Simulation summary

Within HSE06, a manganese-on-hafnium substitution (MnHf) in monoclinic HfO2 (charge +2, spin 5/2, about C1 symmetry, nucleus: O with 3 Hf at 2.05 to 2.12 Å, 5.23 Å from the atom with the most spin) is found to have a ¹⁷O isotropic hyperfine coupling constant of -2.68 MHz, a ¹⁷O dipolar hyperfine coupling T (A∥ = a_iso + 2T) of -3.09 MHz, a CQ(¹⁷O) of -0.75 MHz, a ηQ of 0.86, a spin density integrated over the atom's Voronoi cell of 0.088 electrons and a site-projected net spin of s character (PAW sphere) of 0.002 electrons.

Within PBEsol on HSE06 geometries, a phosphorus-on-oxygen substitution (PO) in quartz (SiO2) (P3_221) (charge +1, spin 1, about C1 symmetry, nucleus: O with 2 Si at 1.59 to 1.64 Å, 3.09 Å from the atom with the most spin) (remark: the ground state is unsure) is found to have a ¹⁷O isotropic hyperfine coupling constant of -8.39 MHz, a ¹⁷O dipolar hyperfine coupling T (A∥ = a_iso + 2T) of -4.25 MHz, a CQ(¹⁷O) of -4.86 MHz and a spin density integrated over the atom's Voronoi cell of 0.058 electrons.

Within HSE06, the carbon-vacancy pair (CO–VO) in sapphire (Al2O3) (charge +1, spin 1/2, about C1 symmetry, nucleus: O with 4 Al at 1.81 to 2.06 Å, 2.55 Å from the atom with the most spin) is found to have a ¹⁷O isotropic hyperfine coupling constant of -15.9 MHz, a ¹⁷O dipolar hyperfine coupling T (A∥ = a_iso + 2T) of -4.28 MHz, a CQ(¹⁷O) of 2.42 MHz, a ηQ of 0.60, a spin density integrated over the atom's Voronoi cell of 0.023 electrons and a site-projected net spin of s character (PAW sphere) of 0.002 electrons.

An iron-on-zirconium substitution (FeZr) in monoclinic ZrO2 (charge +2, spin 3, about C1 symmetry, nucleus: O with 1 Fe at 1.80 Å and 2 Zr at 2.18 to 2.21 Å, 1.8 Å from the atom with the most spin) was studied in DD-PBE0 on HSE06 geometries, where its ¹⁷O isotropic hyperfine coupling constant equals -4.63 MHz, its ¹⁷O dipolar hyperfine coupling T (A∥ = a_iso + 2T) equals -3.51 MHz, its CQ(¹⁷O) equals -4.64 MHz and its spin density integrated over the atom's Voronoi cell equals 0.154 electrons.